We ran r²SCAN on the (11-20) surface of WC-type ZrSe [P-6m2] and found that its surface energy per unit area is 1.54 J m⁻².
We ran r²SCAN on the (001) surface of PdAu [Pmma] and found that its surface energy per unit area is 1.21 J m⁻².
When a (111)-oriented surface of LiLu$_{2}$Pt [Fm$\bar{3}$m] (alternate slab termination) is calculated with r²SCAN, the surface energy per unit area is 1.06 J m⁻².
We ran r2SCAN+rVV10 on a (110)-oriented surface of YAu$_{2}$ [I4/mmm] and found that its surface energy per unit area is 1.24 J m⁻².
When a (0001)-oriented surface of Cs$_{2}$Pd$_{3}$Bi [R$\bar{3}$m] is calculated with r²SCAN (remark: perhaps lowered by a distortion), the surface energy per unit area is 0.16 J m⁻².
We ran PBE on a (101)-oriented surface of Th$_{2}$Ga [I4/mcm] and found that its surface energy per unit area is 1.21 J m⁻².
When a (101)-oriented surface of ThNi [Pnma] (spin-unpolarized) is calculated with PBE, the surface energy per unit area is 1.13 J m⁻².
When a (001)-oriented surface of BaCaSb [I4/mmm] is calculated with r2SCAN+rVV10, the surface energy per unit area is 0.39 J m⁻².
We ran r²SCAN on a (001)-oriented surface of SrTh$_{3}$Au$_{2}$ [P4/mmm] (alternate slab termination) and found that its surface energy per unit area is 0.99 J m⁻².
We ran r2SCAN+rVV10 on the (010) surface of TlCaI3 [Cmcm] (remark: perhaps lowered by a distortion) and found that its surface energy per unit area is 0.24 J m⁻².
When a (0001)-oriented surface of Ti$_{3}$As$_{4}$Se$_{2}$S$_{4}$ [P$\bar{3}$m1] is calculated with r²SCAN, the surface energy per unit area is 0.03 J m⁻².
When a (100)-oriented surface of Ba$_{3}$GeO [Pm$\bar{3}$m] is calculated with PBE, the surface energy per unit area is 0.48 J m⁻².
When a (100)-oriented surface of CsPaO$_{3}$ [Pm$\bar{3}$m] (alternate slab termination) is calculated with r2SCAN+rVV10 (remark: may be polar), the surface energy per unit area is 1.38 J m⁻².
We ran r²SCAN on a (0001)-oriented surface of CsPt$_{2}$Ag [R$\bar{3}$m] and found that its surface energy per unit area is 0.37 J m⁻².
We ran r²SCAN on the (112) surface of CaRhSi3 [I4mm] and found that its surface energy per unit area is 1.14 J m⁻².
When a (112)-oriented surface of D022 TaPd$_{3}$ is calculated with r2SCAN+rVV10, the surface energy per unit area is 2.38 J m⁻².